Calculated properties

At the scalar-relativistic r2SCAN level, an isolated pair of neutral Na and Br atoms (lowest electronic state found) shows an ε_HOMO(R = 0.5 Å) of -4.83 eV, an ε_HOMO(R = 0.6 Å) of -4.89 eV, an ε_HOMO(R = 0.7 Å) of -4.81 eV, an ε_HOMO(R = 0.8 Å) of -4.78 eV, an ε_HOMO(R = 0.9 Å) of -4.70 eV and an ε_HOMO(R = 1 Å) of -4.61 eV.

According to HSE06 on r2SCAN geometries, an O atom (bonded to 1 In, 1 Ga and 1 Zn; 2.83 Å from the defect) at an O vacancy (charge +2; the missing O was bonded to 3 In; nearest metals In at 2.2 Å, In at 2.3 Å, In at 2.4 Å, Zn at 2.8 Å and Ga at 3.4 Å) in amorphous InGaZnO4 (cooled at 3 K/ps) (remark: such values missed their lab check; a learned potential made the glass; includes a lasting rearrangement of the glass) has an electric quadrupole coupling constant C_Q of the O-17 nucleus of 6.27 MHz.

According to PBE0-D3(BJ)//ωB97X-D3(BJ), the gas-phase abstraction SiHCl3 + SiCl3 → SiHCl2 + SiCl4 has a ΔrH(298 K) of 5.7 kJ mol⁻¹.

At the LAK on r2SCAN geometries level, an O atom (bonded to 2 In and 1 Ga; 4.00 Å from the defect) at an O vacancy (charge +2; the missing O was bonded to 1 In and 2 Ga; nearest metals In at 2.2 Å, Ga at 2.7 Å, Ga at 2.8 Å, In at 3.3 Å and Ga at 3.5 Å) in amorphous In-Ga-Zn-O (In:Ga:Zn = 1:4:1) (remark: such values missed their lab check; a learned potential made the glass) shows an electric quadrupole coupling constant C_Q of the O-17 nucleus of 4.13 MHz.

At the ωB97M-V/SMD//B3LYP-D4 level, Si–Si bond scission by HF2⁻ in water for the silicon model cluster Si(SiH3)F2–SiH3 (microsolvated by 3 extra waters, 1 mol/L etchant, associative route) (remark: this method missed its lab check) shows a ΔEel(separated reactants → reactant complex) of -45.0 kJ mol⁻¹, an electronic energy of formation of the first intermediate (adduct) from the isolated reactants of -66.7 kJ mol⁻¹, an electronic energy of the second transition state relative to the separated reactants (Si-F forms and H transfer) of -35.7 kJ/mol, a ΔE_elec of INT2 (adduct) vs. separated reactants of -53.2 kJ mol⁻¹, an electronic energy of the third transition state relative to the separated reactants (Si-Si breaks) of -19.3 kJ/mol and an electronic energy of the third intermediate relative to the separated reactants (with the bond broken and a new group on the center) of -39.0 kJ/mol.

According to CCSD(T)//ωB97X-D3(BJ), the dissociative attachment process e + IrH2F2 → F + IrH2F⁻ in the gas phase (remark: not checked against measurements) has a thermochemical threshold at 0 K of 1.74 eV.

At the DFT-HSE06 level, NiAs-type NiSb (r2SCAN-optimized geometry) shows a ballistic conductance per unit area across the (0001) plane of 0.753 ×10¹⁵ S/m², a ballistic conductance per unit area across the (10-10) plane of 0.723 ×10¹⁵ S/m², a ballistic conductance per unit area across the (11-20) plane of 0.735 ×10¹⁵ S/m² and a ballistic conductance per unit area across the (10-11) plane of 0.706 ×10¹⁵ S/m².

According to HSE06-D3(BJ)//r2SCAN+rVV10, the reaction O-H* + SiH3(NiPr2) → O-SiH2(NiPr2)* + H2 (first ligand exchange) on amorphous SiO2 with a surface OH density of 4.1 nm⁻² (computational cell spanning 1.45 nm^2) (remark: r2SCAN+rVV10 missed its lab check on barriers; includes a rearrangement after desorption; one patch of a glass that a learned potential made) has an overall energy barrier including desorption (largest rise from any state to a subsequent one) of 1.45 eV.

According to rev-vdW-DF2, BC adsorbed on the (10-12) facet of NbSi2 with Si as the terminating layer (remark: this method missed its lab check) has an energy of formation from BH3(g), CH4(g) and H2(g) of 0.18 eV.

At the r2SCAN with HSE06 band edges level, Al on Cd's site in zinc-blende CdS (space group F-43m) (in the growth that favours it most, with chemical potentials relative to the elements of -0.84 eV for Al and 0 eV for Cd) (remark: not checked against measurements) shows a charge-state +1 formation energy (EF at the VB maximum) of -1.78 eV and a defect formation energy with EF halfway between the VBM and CBM of -0.72 eV.

At the DFT-r2SCAN level, an O atom (bonded to 2 In and 2 Zn at 1.93 to 2.35 Å) in amorphous In-Ga-Zn-O (In:Ga:Zn = 3:1:2) (defect-free, melt-quenched sample 6) (remark: such values missed their lab check; a learned potential made the glass) shows an electric quadrupole coupling constant C_Q of the O-17 nucleus of -1.67 MHz and an electric field gradient asymmetry parameter of 0.57.

At the harmonic transition-state theory on r2SCAN+rVV10//rev-vdW-DF2 level, the surface reaction NBN_ads → BN_ads + N_ads on single-crystal Rh(211) (remark: the same calculation in rev-vdW-DF2 missed its lab check on barriers; the barrier may be too low, as DFT didn't follow the whole path; the slab's lower magnetic state isn't used) shows a 200 °C forward rate constant, log10(k/s⁻¹) of 6.9, a 300 °C forward rate constant, log10(k/s⁻¹) of 7.9, a 400 °C forward rate constant, log10(k/s⁻¹) of 8.7 and a log10(k_rev/s⁻¹) at 300 °C, per site at unit coverages of 2.4.

According to PBEsol (partly with r2SCAN force constants) + T-matrix and Boltzmann transport, the point defect Mo_B in cubic BP (defect charge +1, spin moment 2 μB, concentration 1·10²⁰ cm⁻³, neglecting scattering by free electrons and holes) (remark: the same calculation in r2SCAN missed its lab check on dopants that give free carriers; leaves out scattering by the defect's spin or reorientation; from a small supercell, whose images affect the defect strongly) has a relative decrease in lattice thermal conductivity κL at 300 K of 75 % and a defect-induced thermal resistivity at 300 K of 6.0 m K/kW.

According to harmonic transition-state theory on RPBE//rev-vdW-DF2, the reaction CH3C(C)CCH* → CH3CC* + CHC* on Ru(0001) has a 200 °C forward rate constant, log10(k/s⁻¹) of -0.2, a 300 °C forward rate constant, log10(k/s⁻¹) of 2.2, a 400 °C forward rate constant, log10(k/s⁻¹) of 3.9 and a log10(k_rev/s⁻¹) at 300 °C, per site at unit coverages of 1.7.

At the DFT-PBEsol level, the band of the umbrella of CH3 bonded to N (3 modes per cell) at the reacting site after the step N-H* + Hf(NEtMe)4 → N-Hf(NEtMe)3* + HNEtMe on AlN(10-10), with one NH2 on each top Al and one H on each top N (0.9 nm² cell) (remark: not checked against measurements; the product may have lower forms; rough, from few k-points) shows a total in-plane IR intensity per cell (both components added) of 14 km/mol.

According to LAK, SrNi2Sb2 (space group I4/mmm) (r2SCAN-optimized geometry) has a Fermi velocity averaged over the Fermi surface of 6.45 ×10⁵ m/s.

According to PBEsol (partly with r2SCAN force constants) + T-matrix and Boltzmann transport, the point defect W_Si in c-Si (uncharged, 2 unpaired e⁻) (remark: the same calculation in r2SCAN missed its lab check; leaves out scattering by the defect's spin or reorientation; rough, as it's largely extrapolated to long waves; from a small supercell, whose images affect the defect strongly) has a 300 K lattice thermal conductivity at a defect density of 1E21 cm-3 of 14.0 W m⁻¹ K⁻¹.

At the PBEsol (partly with r2SCAN force constants) + T-matrix and Boltzmann transport level, P on Ge's site in rutile GeO2 (space group P42/mnm) (charge +1, no free-carrier scattering, 1e20 defects/cm³) (remark: the same calculation in r2SCAN missed its lab check on dopants that give free carriers; the defect's scattering is probably a little low) shows a mean phonon-defect scattering rate τ⁻¹ at 1.5 THz from the force-constant perturbation VK alone of 0.13 ns⁻¹, a mean phonon-defect scattering rate τ⁻¹ at 2 THz from the force-constant perturbation VK alone of 0.42 ns⁻¹, a mean phonon-defect scattering rate τ⁻¹ at 3 THz from the force-constant perturbation VK alone of 2.6 ns⁻¹, a mean phonon-defect scattering rate τ⁻¹ at 4 THz from the force-constant perturbation VK alone of 14 ns⁻¹, a mean phonon-defect scattering rate τ⁻¹ at 6 THz from the force-constant perturbation VK alone of 50 ns⁻¹ and a mean phonon-defect scattering rate τ⁻¹ at 8 THz from the force-constant perturbation VK alone of 51 ns⁻¹.

According to DFT-r2SCAN, an O atom (bonded to 3 In and 1 Ga; 3.19 Å from the defect) at interstitial H (charge -1; as H on metal; nearest metals In at 1.7 Å, In at 2.1 Å, In at 3.1 Å, Ga at 3.2 Å and Ga at 3.4 Å) in amorphous In-Ga-Zn-O (In:Ga:Zn = 4:1:1) (remark: such values missed their lab check; a learned potential made the glass; usually not the lowest form at this charge; the sign means little, as η is near 1) has an electric quadrupole coupling constant C_Q of the O-17 nucleus of -3.40 MHz and an electric field gradient asymmetry parameter of 0.92.

According to B2GP-PLYP-D3(BJ)//ωB97X-D3(BJ), the gas-phase dissociation BClI2 → BI2 + Cl (remark: not checked against measurements) has a 0 K bond dissociation energy of 4.89 eV.

According to ωB97X-D3(BJ), the exit-channel complex of the gas-phase WOCl4 + CH3 → WOCl3 + CH3Cl abstraction (calculated as a doublet) has a d(W–Cl) for the bond broken by the reaction of 2.59 Å, a W-Cl MBO (bond broken on reaction) of 0.39, a C-Cl bond distance (bond that forms during the reaction) of 1.79 Å and a C-Cl MBO (bond formed on reaction) of 0.91.

According to DFT-HSE06, Al in place of Hf in a stack of (001) monoclinic HfO2 between (001) TaC electrodes (in the m-HfO2 dielectric, 8.7 Å from the terminating plane of the electrode at interface 1, first shell of 7 O, density per area 7.5×10¹³ cm⁻²) (remark: one site in one model) has a charge state of the defect when the electrode sets the Fermi level of -1 e, a number of electrons transferred from the defect to the electrode (Bader) of -0.38, a shortest bond distance from the Al atom, to a neighboring O of 1.84 Å and an atoms-in-molecules (AIM) net charge on the aluminum atom of 2.59 e.

At the DFT-r2SCAN level, an O atom (bonded to 2 In and 2 Zn; 3.47 Å from the defect) at interstitial H (charge +1; as a hydroxyl; nearest metals Zn at 2.4 Å, In at 2.5 Å, Zn at 2.6 Å, In at 2.7 Å and Zn at 2.7 Å) in non-crystalline In-Zn oxide of metal composition In:Zn = 1:1 (remark: not checked against measurements; a learned potential made the glass; includes a lasting rearrangement of the glass; without the cell's charged background, about 0.2 eV higher per unit of positive charge; with the core hole its sign may differ) shows an O 1s binding energy shift without final-state effects, relative to the O average in the defect-free film of -0.15 eV and an initial-state oxygen 1s core-electron binding energy minus that of the same atom without the defect of 0.06 eV.

At the PBEsol at r2SCAN's lattice level, interstitial O next to interstitial O in monoclinic HfO2 (space group P21/c) (charge +1, at a 3-fold site of O, C1 symmetry, local vibrational mode: the highest of 2) (remark: its lab check passed, but had no case like this) shows a mode frequency (harmonic) of 917 1/cm.

At the rev-vdW-DF2 level, CCCC* → CCC* + C* on Al/Sc-terminated Al3Sc(111) (remark: this method missed its lab check) shows an energy barrier for the surface reaction from the adsorbed initial state of 1.40 eV.

According to HSE06 (relaxed in HSE06), a-In-Ga-Zn-O (In:Ga:Zn = 3:1:1) containing an O_i defect (site relaxing to a peroxide at q = 0, with O–Zn = 1.97 Å and O–Ga = 2.04 Å on one O, O–In = 2.09 and 2.19 Å on the other) (remark: a learned potential made the glass; not checked against measurements, and a related check on crystals missed; the RPA puts such levels lower in energy; one site in one model) has a (0/2-) defect level below the bottom of the conduction band of 0.40 eV.

According to LC-ωPBE-D3(BJ)/SMD//B3LYP-D4 with no outer waters, the aqueous conversion of [Zr(NH2O)(OH)(H2O)5]²⁺ (distorted dodecahedral, singlet, ligand bound by 1 O on N and 1 amine N) to [Zr(NH2O)(OH)(H2O)4]²⁺ (pentagonal bipyramidal, singlet, ligand bound by 1 O on N and 1 amine N) (balanced by liquid water; ligand, in any protonation state: hydroxylamine) (remark: not checked against measurements) has a ΔG° at 25 °C of -12.5 kJ mol⁻¹.

At the DFT-PBEsol level, planar-constrained hexagonal h-Al0.75Sc0.25N with 16.7% of the cations replaced by Y (in-plane cell vectors of the wurtzite phase's (0001) plane scaled by -1% biaxial strain, one special quasi-random Al28Sc12Y8N48 cell) (remark: not checked against measurements) shows an a lattice parameter of 3.324 Å and a unit-cell parameter c of 4.624 Å.

At the RPBE//rev-vdW-DF2 level, an adlayer of MoCp on Si-terminated Mo3Si(110) (periodic surface cell of 1.35 square nanometres) (remark: not checked against measurements; at best metastable in rev-vdW-DF2; a forced packing, past saturation) shows an average formation energy per adsorbed species at 5.9 per square nanometre, referred to solid molybdenum and the gases CH4 and H2 of 8.87 eV.

According to ωB97M-V/SMD//B3LYP-D4, the first transition state in the aqueous cleavage of the Si-Si bond of Si(SiH3)2(OH)-SiH3 (a cluster model of silicon) by F⁻ (6 further explicit waters, etchant at 1 mol/L, associative path; at this point: Si-F forms) has a Si-Si WBO (bond to leaving group) of 0.90, an intrinsic atomic orbital (IAO) charge on the Si center of 0.60 e, an IAO partial charge of the leaving silicon atom of 0.26 e and a Wiberg bond order of the Si–F bond being formed of 0.15.

At the a collision-limit estimate on PBE0-D3(BJ) level, the gas-phase reaction SnH2(py) → SnH2 + pyridine (py: pyridine) (remark: not checked against measurements) shows a log₁₀ of the upper-bound high-pressure-limit rate coefficient in s⁻¹ at 200 °C of 6.2, a log₁₀ of the upper-bound high-pressure-limit rate coefficient in s⁻¹ at 300 °C of 8.1 and a log₁₀ of the upper-bound high-pressure-limit rate coefficient in s⁻¹ at 400 °C of 9.4.

According to HISS, V_O in a-In-Ga-Zn-O (In:Ga:Zn = 1:1:2) (162-atom cell, configuration 7, Fermi energy at the conduction band edge, ½O2 reference) (remark: a learned potential made the glass; not checked against measurements; corrected for the glass's own relaxation) has a sum of the lowest formation energy and the long-range migration barrier, charge +2 of 4.85 eV.